Computed values

| formula | system | method | remark | ⁶⁷Zn quadrupole coupling C_Q (eQV_zz/h) [MHz] |
|---|---|---|---|---|
| amorphous InGaZnO4 (cooled at 3 K/ps) | Zn atom (bonded to 4 O; 3.04 Å from the defect) at interstitial H (charge -1; as H on metal; nearest metals In at 1.8 Å, Ga at 2.7 Å, Zn at 2.9 Å, Ga at 2.9 Å and In at 2.9 Å) | HSE06 on r2SCAN geometries | such values missed their lab check; a learned potential made the glass; usually not the lowest form at this charge; includes a lasting rearrangement of the glass | 21.9 |